{"compound": "non-crystalline In–Ga–Zn oxide with [In]:[Ga]:[Zn] = 2:1:2", "system": "O atom (bonded to 1 Ga and 3 Zn; 2.91 Å from the defect) at interstitial H (charge -1; as a hydroxyl; nearest metals Zn at 2.3 Å, Ga at 2.5 Å, Ga at 2.5 Å, Zn at 2.6 Å and Zn at 2.8 Å)", "method": "HSE06 on r²SCAN geometries", "remark": "such values missed their lab check; a learned potential made the glass; metals trap two of the electrons, and in HSE06 such forms are almost never as stable as charge +1", "quadrupole coupling C_Q of ¹⁷O [MHz]": -2.72}
{"compound": "InGaZnO4 quenched into the amorphous state at 3 K ps⁻¹", "system": "O atom (bonded to 1 In, 1 Ga and 1 Zn at 1.86 to 2.15 Å), defect-free, quenched sample 5", "method": "LAK on r²SCAN geometries", "remark": "such values missed their lab check; a learned potential made the glass", "quadrupole coupling C_Q of ¹⁷O [MHz]": 3.20}
{"compound": "CH3CH2CH2CH3 adsorbed on Si-terminated ZrSi2(021) (axes c < a < b)", "method": "detailed balance with unit sticking on r²SCAN+rVV10//rev-vdW-DF2", "remark": "the same calculation in rev-vdW-DF2 missed its lab check on binding energies", "log10 of the desorption rate constant in s⁻¹ (200 °C)": 12.0, "log10 of the desorption rate constant in s⁻¹ (300 °C)": 12.5, "log10 of the desorption rate constant in s⁻¹ (400 °C)": 12.8}
{"compound": "Cu", "space_group": "Fm-3m", "system": "solute Mo on the (111) surface, unreconstructed, with the A step (close-packed, with a square microfacet), on the vicinal (557) surface with terraces 12.4 Å wide, one Mo per 7.6 Å of step, with Mo attached to the step as an adatom", "method": "PBEsol", "height above the unrelaxed step edge [Å]": -0.04, "offset from the unrelaxed step edge towards the lower terrace [Å]": 2.18, "shortest Mo-Cu distance [Å]": 2.52}
{"compound": "oxidative addition reaction IrCl(CO)3 + HCl → IrHCl2(CO)3 in the gas phase", "method": "ωB97X-D3(BJ)", "remark": "the path may end in a higher isomer of the product", "reaction entropy at 298 K and 1 bar [J/(mol K)]": -146.0, "zero-point contribution to the reaction enthalpy [kJ/mol]": 10.4}
{"compound": "one Mo atom on free-standing monolayer 1H-MoS2 with two S vacancies, one in each face and as close as they can be, at 6% biaxial tension", "system": "where it lands", "method": "r²SCAN+rVV10", "Bader charge of Mo [e]": 0.19, "shortest Mo-Mo distance [Å]": 2.46}
{"compound": "amorphous SiO2 with 4.1 OH per nm²", "system": "reaction O-H* + HfCl4 → O-HfCl3* + HCl at a full inhibitor layer of CF3COOH (bound by CF3COOH + OH* → C2O2F3* + H2O; 3.4 per nm²), 1.45 nm² cell, gas at 10 Pa", "method": "transition-state theory on ωB97M-V//r²SCAN+rVV10", "remark": "not checked against measurements; one patch of a glass that a learned potential made; the slab has a lower form; with estimated vibrations", "Arrhenius activation energy of the reaction from the adsorbed state (250 °C) [eV]": 1.26, "log10 of the rate constant of the reaction from the adsorbed state in s⁻¹ (250 °C)": 0.9, "log10 of the reverse rate constant in s⁻¹ (250 °C)": 11.9, "log10 of the reaction probability per collision (250 °C)": -9.6}
{"compound": "4H-SiC", "system": "boron interstitial (B_i), net spin 1 μB at charge 0 and 0 μB at charge -1", "method": "HISS", "remark": "one charge is never the lowest (negative U); such values missed their lab check", "emission width at 0 K (hole capture at charge -1) [eV]": 0.41}
{"compound": "orthorhombic HfO2", "space_group": "Pca21", "system": "nitrogen-for-oxygen substitution (N_O), on the 4a site with 3 Hf + 1 O neighbours at a mean 2.21 Å", "method": "DD-RSH-CAM", "distance from the N atom to its nearest neighbour, O (charge +5) [Å]": 1.24, "displacement of the N atom from the lattice site (charge +5) [Å]": 1.87, "distance from the N atom to its nearest neighbour, O (charge +4) [Å]": 1.30, "displacement of the N atom from the lattice site (charge +4) [Å]": 1.58, "distance from the N atom to its nearest neighbour, O (charge +3) [Å]": 1.42, "displacement of the N atom from the lattice site (charge +3) [Å]": 1.45}
{"compound": "adsorbate-free W(110)", "system": "surface W atom (bonded to H and 10 W, and to Si of the adsorbate; level with the adsorbate-free surface's top heavy atom) beside reacted SiH2I2 (split into SiH2 (on W) and 2 × I (on W)), coverage 0.88 per nm²", "method": "PBEsol ΔSCF on r²SCAN+rVV10 geometries", "remark": "its lab check passed, but had no case like this; other products may be lower", "core-level W 4f7/2 binding energy (from the Fermi level, calibrated to one measured line) [eV]": 31.09, "core-level W 4f7/2 binding-energy shift (relative to the substrate's own line) [eV]": -0.30}
{"compound": "H⁻ production by DEA to gas-phase MoO2H2 with MoO2H as the neutral fragment", "method": "ωB97M-V//ωB97X-D3(BJ)", "remark": "not checked against measurements", "thermochemical threshold energy at 0 K [eV]": 2.21}
{"compound": "rutile TiO2 supercell (8 formula units) with 1 Ga and 1 P substituting for Ti atoms", "system": "lowest arrangement found, stress-free, space group P1, the ideal rutile cell's axes a ≤ b", "method": "PBEsol", "remark": "the same calculation in PBEsol on the r2SCAN+rVV10 structure missed its lab check; functionals give different space groups", "optical permittivity along a": 6.09, "optical permittivity along b": 6.08, "optical permittivity along c": 7.44}
{"compound": "an isolated pair of neutral Ta atoms", "system": "lowest electronic state found, classical scattering by the repulsive part of the potential, by centre-of-mass energy", "method": "scalar-relativistic r²SCAN", "remark": "not checked against measurements", "momentum-transfer cross section (at 100 eV) [Å²]": 4.91, "momentum-transfer cross section (at 300 eV) [Å²]": 3.38, "momentum-transfer cross section (at 1000 eV) [Å²]": 2.08, "momentum-transfer cross section (at 3000 eV) [Å²]": 1.25}
{"compound": "amorphous Al2O3 with 7.2 OH per nm²", "system": "reaction O-H* + MoO2Cl2 → O-MoO2Cl* + HCl at a full inhibitor layer of butylphosphonic acid (bound by BuPO3H2 + OH* → PC4H10O3* + H2O; 5.4 per nm²), less one molecule per cell,, 1.11 nm² cell", "method": "ωB97M-V//r²SCAN+rVV10", "remark": "not checked against measurements; a higher saddle may lie on the way; one patch of a glass that a learned potential made; the reference layer relaxed to a lower form; the slab has a lower form", "transition-state energy (relative to the separated reactants) [eV]": -0.42, "activation barrier (from the adsorbed state) [eV]": 0.95}
{"compound": "clean (100) surface of TiN", "system": "RuO4 adsorbed on a full inhibitor layer of pivalic acid (bound by tBuCOOH → C5H9O2* + ½ H2; 3.9 per nm²), less one molecule per cell,, 1.78 nm² cell, gas at 10 Pa", "method": "transition-state theory on r²SCAN+rVV10", "remark": "not checked against measurements; its electronic state is in doubt; with estimated vibrations", "log10 of the equilibrium fractional coverage by the intact molecule, ignoring reactions (250 °C)": 0.0}
{"compound": "clean ruthenium (0001) surface", "system": "reaction [C2H3O2]* + Hf(NMe2)4 → NMe2* + [C2H3O2]Hf(NMe2)3* (Hf(NMe2)4 = tetrakis(dimethylamido)hafnium) at a full inhibitor layer of acetic acid (bound by AcOH → C2H3O2* + ½ H2; 7.6 per nm²), less one molecule per cell,, 1.57 nm² cell, gas at 10 Pa", "method": "transition-state theory on optB88-vdW//r²SCAN+rVV10", "remark": "not checked against measurements; a product has no bond to the surface, and might desorb; with estimated vibrations", "log10 of the net rate per site in s⁻¹, ignoring competing reactions (150 °C)": -23.4, "log10 of the net rate per site in s⁻¹, ignoring competing reactions (250 °C)": -20.2, "log10 of the net rate per site in s⁻¹, ignoring competing reactions (350 °C)": -18.0}